Formula & System & Theory & Remark & Shortest Si–Ni bond length [angstrom] & Length of the longest silicon–nickel bond [angstrom] & Bond distance R(Si–Si) [angstrom] & Length of the Si-W bond to the adsorbed species [angstrom] \\
\hline
bare NiSi(010), in the setting Pnma, whose b is the shortest axis & surface Si atom (bonded to 4 Ni and Si, and to W of the adsorbate; 0.1 Å above the adsorbate-free surface's top heavy atom) beside reacted WCl6 (split into Cl4W (on Ni and Si) and 2 × Cl (on Si)), coverage 0.89 per nm² & r2SCAN+rVV10 & the thin slab distorts; the surface is metastable, as it has a lower form; other products may be lower & 2.35 & 2.43 & 2.52 & 2.42 \\